First-principles data

r²SCAN gives Ga-site-doped GaN (P63mc, [Zr]/([Zr]+[Ga]) = 2.78%, N_Zr = 1.2×10²¹ cm⁻³) (periodic array of neutral dopants, at the undoped r2SCAN lattice, no spin-orbit coupling) (remark: the same calculation in HSE06 missed its lab check) a conductivity effective mass along c (pristine host, rigid-band model, same electron density) of 0.429 m_0 and an optical effective mass perpendicular to the c axis (undoped host, rigid bands, same electron concentration) of 0.482 m_0. LAK on r2SCAN+rVV10 geometries predicts that HfS$_2$ in space group P-3m1 doped to 6.2×10²⁰ cm⁻³ with Br on the S sublattice (2.08% of sites) (bulk layered crystal, periodic array of neutral dopants, at the undoped r2SCAN+rVV10 lattice, no spin-orbit coupling) (remark: the same calculation in HSE06 missed its lab check) has a conductivity effective mass along c (pristine host, rigid-band model, same electron density) of 3.81 m_0 and an optical effective mass perpendicular to the c axis (undoped host, rigid bands, same electron concentration) of 0.520 m_0. TASK on r2SCAN geometries predicts that Ce-doped ZnO (P63mc, 2.08% of Zn sites substituted, 8.8×10²⁰ cm⁻³) (periodic array of neutral dopants, at the undoped r2SCAN lattice, site symmetry m, no spin-orbit coupling) (remark: the same calculation in HSE06 missed its lab check; another form is close in energy, and other methods may prefer it; the relaxation didn't fully converge) has a conductivity effective mass along c (pristine host, rigid-band model, same electron density) of 0.420 m_0 and an optical effective mass perpendicular to the c axis (undoped host, rigid bands, same electron concentration) of 0.439 m_0. TASK on r2SCAN geometries predicts that heavily Hf-doped α-Ga$_2$O$_3$ (R-3c), [Hf] = 6.5×10²⁰ cm⁻³ (1.56% of Ga sites) (periodic array of neutral dopants, at the undoped r2SCAN lattice, no spin-orbit coupling) (remark: the same calculation in HSE06 missed its lab check) has a conductivity effective mass along c (pristine host, rigid-band model, same electron density) of 0.401 m_0 and an optical effective mass perpendicular to the c axis (undoped host, rigid bands, same electron concentration) of 0.382 m_0. HSE06 on r2SCAN geometries predicts that α-phase Ga$_2$O$_3$ (space group R-3c) with 2.08% of the O atoms replaced by Cl (1.3×10²¹ cm⁻³) (periodic array of neutral dopants, at the undoped r2SCAN lattice, no spin-orbit coupling) (remark: this method missed its lab check) has a conductivity effective mass along c (pristine host, rigid-band model, same electron density) of 0.439 m_0 and an optical effective mass perpendicular to the c axis (undoped host, rigid bands, same electron concentration) of 0.414 m_0. r2SCAN on r2SCAN+rVV10 geometries gives Mo-site-doped 2H-MoTe$_2$ (P63/mmc) with an atomic ratio Ta/(Mo + Ta) of 2% (2.6×10²⁰ cm⁻³) (bulk layered crystal, periodic array of neutral dopants, at the undoped r2SCAN+rVV10 lattice, no spin-orbit coupling) (remark: the same calculation in HSE06 missed its lab check) a m*$_{opt}$ along c (rigid-band model of the undoped host at the same hole density) of 1.85 m_0 and an optical mass for E ⊥ c in the rigid-band model of the undoped crystal at matched hole density of 1.14 m_0. r²SCAN gives GaAlAs2 (P-4m2) with Be on 6.25% of the Al sites (6.8×10²⁰ cm⁻³) (ordered alloy, periodic array of neutral dopants, at the undoped r2SCAN lattice, no spin-orbit coupling) (remark: the same calculation in HSE06 missed its lab check) a m*$_{opt}$ along c (rigid-band model of the undoped host at the same hole density) of 0.482 m_0 and an optical mass for E ⊥ c in the rigid-band model of the undoped crystal at matched hole density of 0.485 m_0. TASK on r2SCAN+rVV10 geometries predicts that antimony-doped 2H-MoSe$_2$ (P63/mmc) at a doping concentration of 2.0×10²¹ cm⁻³ (6.25% of Se sites) (bulk layered crystal, periodic array of neutral dopants, at the undoped r2SCAN+rVV10 lattice, no spin-orbit coupling) (remark: the same calculation in HSE06 missed its lab check) has a m*$_{opt}$ along c (rigid-band model of the undoped host at the same hole density) of 1.59 m_0 and an optical mass for E ⊥ c in the rigid-band model of the undoped crystal at matched hole density of 0.857 m_0. r²SCAN gives InAlP$_2$ in the P-4m2 structure with 12.5% Si occupancy of the Al sublattice (1.4×10²¹ cm⁻³) (ordered alloy, periodic array of neutral dopants, at the undoped r2SCAN lattice, no spin-orbit coupling) (remark: the same calculation in HSE06 missed its lab check) a conductivity effective mass along c (pristine host, rigid-band model, same electron density) of 0.370 m_0 and an optical effective mass perpendicular to the c axis (undoped host, rigid bands, same electron concentration) of 0.497 m_0. LAK on r2SCAN geometries predicts that CdS:Ga (wurtzite, P6₃mc) with Ga replacing 2.78% of the Cd atoms (5.5×10²⁰ cm⁻³) (periodic array of neutral dopants, at the undoped r2SCAN+rVV10 lattice, no spin-orbit coupling) (remark: the same calculation in HSE06 missed its lab check) has a conductivity effective mass along c (pristine host, rigid-band model, same electron density) of 0.364 m_0 and an optical effective mass perpendicular to the c axis (undoped host, rigid bands, same electron concentration) of 0.393 m_0.